Simulation summary

At the PBEsol ΔSCF on r2SCAN+rVV10 geometries level, a surface Ga atom (bonded to 3 N, and to As of the adsorbate; 0.1 Å below the adsorbate-free surface's top heavy atom) beside intact adsorbed AsH3 on clean GaN(101̄0) (areal coverage of 1.01 per square nanometer) (remark: its lab check passed, but had no case like this) shows an E_B(Ga 2p3/2) − E_B(substrate Ga 2p3/2) of 0.39 eV.